{"formula": "C14H18Cl2N2O2Ti", "sg": "Cc", "xc": "r2SCAN+rVV10 shifted to the HSE06 gap", "n(589 nm) at 41° from c": 1.71, "n_b(589 nm)": 1.80, "refractive index at 589 nm in a direction 37° from the a axis": 1.84}
{"formula": "Cs2NiPuO6", "sg": "C2/m", "xc": "r2SCAN+U shifted to the HSE06 gap", "n_b(589 nm)": 2.03, "refractive index at 589 nm for light polarized almost perpendicular to the bc plane": 2.07, "n(589 nm) at 3° from c": 3.03}
{"formula": "Cs2Sb2OF10", "sg": "P2/c", "xc": "r2SCAN shifted to the HSE06 gap", "n_b(589 nm)": 1.48, "n(589 nm) at 38° from c": 1.48, "refractive index at 589 nm in a direction 48° from the a axis": 1.50}
{"formula": "Rb2RuO2F4", "sg": "C2/m", "xc": "r2SCAN shifted to the HSE06 gap", "n(589 nm) at 40° from c": 1.61, "n_b(589 nm)": 1.63, "refractive index at 589 nm in a direction 41° from the a axis": 2.30}
{"formula": "Na2InF5", "sg": "Cmcm", "xc": "r2SCAN shifted to the HSE06 gap", "refractive index for 589 nm light polarised parallel to the a-axis": 1.35, "n_b(589 nm)": 1.35, "refractive index for 589 nm light polarised parallel to the c-axis": 1.37}
{"formula": "Fr2Zn2S3", "sg": "C2/m", "xc": "r2SCAN+rVV10 shifted to the HSE06 gap", "refractive index at 589 nm normal to the ab plane": 2.22, "n_b(589 nm)": 2.27, "refractive index for 589 nm light polarised parallel to the a-axis": 2.30}
{"formula": "Cs2PbBr3F", "sg": "Immm", "xc": "r2SCAN shifted to the HSE06 gap + spin-orbit coupling", "refractive index for 589 nm light polarised parallel to the a-axis": 1.78, "n_b(589 nm)": 2.20, "refractive index for 589 nm light polarised parallel to the c-axis": 1.95}
{"formula": "SrAg2SnBr6", "sg": "R-3", "xc": "r2SCAN+rVV10 shifted to the HSE06 gap", "refractive index at 589 nm (E ⊥ c)": 2.17, "refractive index for 589 nm light polarised parallel to the c-axis": 2.21}